| crystal | case | theory | Bader charge of Mo (ground state) [e] | Bader charge of Mo (with the core hole, counting its charge) [e] |
|---|---|---|---|---|
| Mo(110), with half a layer of O in threefold hollows (2×1) | surface Mo atom (bonded to O and 10 Mo, and to C of the adsorbate; 1.0 Å below the adsorbate-free surface's top heavy atom) beside intact adsorbed CO, coverage 0.89 per nm² | r²SCAN on r²SCAN+rVV10 geometries | 0.62 | 0.17 |